Simulation summary

| Formula | Space group | Case | Functional | Remark | Conduction-band effective mass [m_0] | experimental value |
|---|---|---|---|---|---|---|
| ordered Sn$_{0.125}$Si$_{0.875}$C | P3m1, trigonal | shear strain of +6.75% between the [11$\bar{2}$0] and [0001] directions | GFN1-xTB (tight binding) | - | 0.96 | - |
| ordered ZnGe$_{0.5}$Si$_{0.5}$N$_2$ | Pc, monoclinic | - | DFT-PBEsol | - | 0.24 | - |
| WMoO6 | Cmm2 | at 6 GPa | DFT-PBE | doubtful | 0.39 | - |
| RbSrLaTeO$_6$ | F$\bar{4}$3m, cubic | at 6 gigapascals | DFT-PBE | - | 0.54 | - |
| PtSi$_4$C$_4$Sn | R3m, rhombohedral | - | rev-vdW-DF2 | doubtful: the gap is so narrow that the bands may be inverted | 1.00 | - |
| Pb2TiSnO6 | P4/mmm | - | DFT-PBE | - | 0.30 | - |
| MnSe2O6 | P21/c | +3% uniaxial strain along [001], other dimensions held | LAK | doubtful | 1.13 | - |
| calcium gold oxide CaAu$_2$O$_4$ | I4$_1$/a, tetragonal | using the SrAu$_2$O$_4$ cell parameters | DFT (r2SCAN) | - | 2.78 | - |
| Tl$_3$GeF$_7$ | P4/mbm, tetragonal | -1.6% equibiaxial strain in (001) | DFT (r2SCAN) | - | 0.51 | - |
| cubic HfO2 | Fm-3m | - | r²SCAN+SOC | - | 0.87 | - |
| GaAlAsP | Pm | -3% uniaxial strain along [010] | GLLB-SC | - | 0.32 | - |
| ordered KSn$_{0.5}$Ge$_{0.5}$Cl$_3$ | Pm, monoclinic | +1.5% (100) biaxial strain, out-of-plane dimension fixed | DFT-PBEsol | - | 1.27 | - |
| 4H-SiC | - | -1% equibiaxial strain in (11$\bar{2}$0) | DFT-PBEsol | - | 0.34 | unstrained SiC (4H, P63mc): electron mass 0.36 m_e (300 K) |
| WMoS2Se2 | P-6m2 | -0.5% uniaxial strain along [1-100] | GFN1-xTB (tight binding) | doubtful: it relaxed to a cell whose proportions differ from the given one's by over 8% | 0.83 | - |
| lithium aluminum titanium oxide LiAlTi$_2$O$_6$ | Pmm2, orthorhombic | at 9 gigapascals | DFT (LDA) | doubtful | 3.56 | - |
| magnesium tin oxide MgSn$_5$O$_6$ | Pm, monoclinic | at 2.5 gigapascals | PBE+D3(BJ) | - | 0.50 | - |
| ordered In$_{0.8}$Al$_{0.2}$N | C2/m, monoclinic | +2% equibiaxial strain in (001) | PBE+D3 | - | 0.09 | - |
| ordered Ba$_{0.5}$Sr$_{0.5}$ZrO$_3$ | Fm$\bar{3}$m, cubic | - | DFT-PBEsol | - | 0.48 | - |
| magnesium aluminum hafnium oxide MgAl$_2$HfO$_6$ | P4/mmm, tetragonal | - | DFT-PBEsol | - | 0.35 | - |
| zirconium tin sulfide ZrSn$_2$S$_6$ | C2/m, monoclinic | -2.25% (001) biaxial strain, out-of-plane dimension fixed | GLLB-SC | - | 0.73 | - |
| HfZrO4 | I41/a | +1.5% uniaxial strain along [001], other dimensions held | DFT-PBE | - | 0.90 | - |
| InGaS3 | Cm | - | DFT (LDA) | - | 0.17 | - |
| strontium hafnium lead oxide Sr$_2$HfPbO$_6$ | P4/mmm, tetragonal | - | TPSS | - | 0.23 | - |
| SbNbCl$_8$ | Cmmm, orthorhombic | - | optB88-vdW | - | 0.84 | - |